Computed values

| Formula | Symmetry | Case | experiment | Method | E_coh [eV per atom] |
|---|---|---|---|---|---|
| zinc-blende AlN | - | - | AlN (wurtzite, P63mc): cohesive energy = 5.8 eV per atom | r2SCAN meta-GGA | 5.80 |
| CsLaP4O12 | P21 | - | - | r2SCAN meta-GGA | 5.55 |
| spinel LiTi₂O₄ | Fd3̄m | - | - | r2SCAN meta-GGA | 6.28 |
| Gd₄GaSbS₉ | Aea2 | - | - | r2SCAN+rVV10 | 5.18 |
| pyrite-type MnTe₂ | - | - | - | r2SCAN meta-GGA | 2.99 |
| Zn3In2S6 | P3m1 | - | - | r2SCAN+rVV10 | 3.43 |
| SbTeI | C2/m | - | - | r2SCAN meta-GGA | 2.29 |
| MgTa₂O₆ | P4₂/mnm | - | - | r2SCAN meta-GGA | 6.99 |
| Sn₂P₂S₆ | Pc | - | - | r2SCAN+rVV10 | 3.68 |
| LiCrGe2O6 | P21/c | - | - | r2SCAN meta-GGA | 5.04 |
| AlB2-type MnB₂ | - | on the r2SCAN structure | - | RPA | 4.85 |
| Ta₅Ge₃ | I4/mcm | - | - | r2SCAN meta-GGA | 6.85 |
| YCrO4 | I41/amd | - | - | r2SCAN meta-GGA | 5.98 |
| cubic Laves phase LuFe₂ | - | on the r2SCAN structure | - | RPA | 4.25 |
| TiBe₁₂ | I4/mmm | - | - | r2SCAN+rVV10 | 4.12 |
| LiBa₄Ga₅Se₁₂ | P4̄2₁c | - | - | r2SCAN meta-GGA | 3.91 |